[GGA-PBEsol] Au15AgSn4 (space group P4/mmm): C33 = 138.3 GPa, C44 = 3.87 GPa, Poisson's ratio (Voigt–Reuss–Hill average) = 0.481, polycrystalline P-wave velocity = 2.934 km s⁻¹, transverse elastic wave velocity in the polycrystal = 0.561 km s⁻¹, Debye temperature Θ_D from the average sound velocity = 72.67 K
[GGA-PBEsol] ZnAl2O4 (space group P-42m), constrained to the CdAl2O4 lattice: C33 = 131.3 GPa, C44 = 46.98 GPa, Poisson's ratio (Voigt–Reuss–Hill average) = 0.259
[HSE06] Ba3Mo2O9 (space group R-3m): C33 = 148.6 GPa, C44 = 41.19 GPa, Poisson's ratio (Voigt–Reuss–Hill average) = 0.266, polycrystalline P-wave velocity = 5.149 km s⁻¹, transverse elastic wave velocity in the polycrystal = 2.908 km s⁻¹, Debye temperature Θ_D from the average sound velocity = 399.0 K
[r²SCAN] BaYCo4P4 (space group P4/mmm), at 3 GPa: C33 = 172.2 GPa, C44 = 83.73 GPa, Poisson's ratio (Voigt–Reuss–Hill average) = 0.249, polycrystalline P-wave velocity = 6.104 km s⁻¹, transverse elastic wave velocity in the polycrystal = 3.531 km s⁻¹, Debye temperature Θ_D from the average sound velocity = 471.4 K
[HSE06] Zr2Te (space group P6_3/mmc), constrained to the Ti2Te lattice: C33 = 372.7 GPa, C44 = 109.3 GPa, Poisson's ratio (Voigt–Reuss–Hill average) = 0.358, polycrystalline P-wave velocity = 5.802 km s⁻¹, transverse elastic wave velocity in the polycrystal = 2.732 km s⁻¹, Debye temperature Θ_D from the average sound velocity = 339.0 K
[GGA-PBEsol] Sc3Au2Cu (space group P-3m1): C33 = 171.2 GPa, C44 = 36.21 GPa, Poisson's ratio (Voigt–Reuss–Hill average) = 0.341, polycrystalline P-wave velocity = 4.251 km s⁻¹, transverse elastic wave velocity in the polycrystal = 2.086 km s⁻¹, Debye temperature Θ_D from the average sound velocity = 265.1 K
[GGA-PBEsol] Zr3W2 (space group I4/mmm): C33 = 173.9 GPa, C44 = 30.05 GPa, Poisson's ratio (Voigt–Reuss–Hill average) = 0.375, polycrystalline P-wave velocity = 4.057 km s⁻¹, transverse elastic wave velocity in the polycrystal = 1.816 km s⁻¹, Debye temperature Θ_D from the average sound velocity = 228.3 K
[r²SCAN] HfSiTe (space group P4/nmm): C33 = 30.43 GPa, C44 = 18.21 GPa, Poisson's ratio (Voigt–Reuss–Hill average) = 0.187, polycrystalline P-wave velocity = 3.335 km s⁻¹, transverse elastic wave velocity in the polycrystal = 2.070 km s⁻¹, Debye temperature Θ_D from the average sound velocity = 239.5 K
[optPBE-vdW] Pt4Cd3Al (space group I4/mmm): C33 = 202.3 GPa, C44 = 55.16 GPa, transverse elastic wave velocity in the polycrystal = 1.868 km s⁻¹, Debye temperature Θ_D from the average sound velocity = 242.8 K
[HSE12s] NiWSb2 (space group P6_3/mmc): C33 = 225.7 GPa, C44 = 122.3 GPa, Poisson's ratio (Voigt–Reuss–Hill average) = 0.291, polycrystalline P-wave velocity = 4.706 km s⁻¹, transverse elastic wave velocity in the polycrystal = 2.557 km s⁻¹, Debye temperature Θ_D from the average sound velocity = 322.6 K
[HSE06] Ru2RhAl4 (space group R-3m): C33 = 306.1 GPa, C44 = 58.14 GPa, Poisson's ratio (Voigt–Reuss–Hill average) = 0.314, polycrystalline P-wave velocity = 6.412 km s⁻¹, transverse elastic wave velocity in the polycrystal = 3.340 km s⁻¹, Debye temperature Θ_D from the average sound velocity = 456.3 K
[GGA-PBEsol] MnAuPd (space group I4mm) (remark: not the ground state): C33 = 191.6 GPa, C44 = 84.09 GPa, maximum site-projected spin moment = 3.740 Bohr magnetons, magnetocrystalline anisotropy K per atom (K > 0 for an easy axis) = -0.406 meV/atom, MAE density (easy axis if positive) = -4.288 MJ/m³, orbital moment of the most magnetic element = 0.010 Bohr magnetons